First-principles data

At the r2SCAN level, C(Si) in beta-silicon nitride (P63/m) (total spin moment of 0 μB in the -2 charge state and 1 μB in the -3 charge state) (remark: one charge is never the lowest (negative U); such energies were too low in their lab check) shows a vertical optical ionization energy, electron to the conduction band, initial charge state -3 of 1.93 eV and a vertical emission energy for radiative hole capture at charge state -3 of 3.05 eV.
According to r2SCAN, the H(i)–S(N) center in wurtzite gallium(III) nitride (P63mc) (total spin moment of 0 μB in the +2 charge state and 1 μB in the +1 charge state) (remark: one charge is never the lowest (negative U); the pair isn't bound at some charges; such energies were too low in their lab check) has a vertical optical ionization energy, electron to the conduction band, initial charge state +1 of 0.89 eV and a vertical emission energy for radiative hole capture at charge state +1 of 1.48 eV.
According to r2SCAN, Cu(Zr) in monoclinic zirconium oxide (P21/c) (total spin moment of 1 μB in the 0 charge state and 0 μB in the -1 charge state) (remark: the spin is unsure; the host also self-traps holes; such energies were too low in their lab check) has a vertical absorption energy for exciting a valence band electron to the defect at charge 0 of 1.66 eV.
According to r2SCAN, Vac(N) in zincblende boron nitride (total spin moment of 1 μB in the 0 charge state and 0 μB in the -1 charge state) (remark: a lower electronic state was found; such energies were too low in their lab check) has a vertical optical ionization energy, electron to the conduction band, initial charge state -1 of 2.57 eV and a vertical emission energy for radiative hole capture at charge state -1 of 2.43 eV.